{"formula": "Zr3V3C", "sg": "Fd-3m", "case": "Si substituting for C, 1 in 4", "xc": "PET-MAD-S 1.6 (machine-learned potential)", "substitutional energy [eV]": 1.87}
{"formula": "SrAl4O7", "sg": "C2/c", "case": "Se substituting for Al (site 1 of 2), 1 in 8", "xc": "r2SCAN+D3(BJ)-ATM", "substitutional energy [eV]": 9.32}
{"formula": "In7GaTe8", "sg": "C2", "case": "Cd substituting for In (site 5 of 5), 1 in 14", "xc": "r2SCAN+SOC", "remark": "doubtful: it includes the strain energy of another functional's geometry", "substitutional energy [eV]": 0.20}
{"formula": "ScSe", "sg": "P6₃/mmc", "case": "Se-site I (site 1 of 2), 1 out of 16", "xc": "HSE06", "substitutional energy [eV]": 2.98}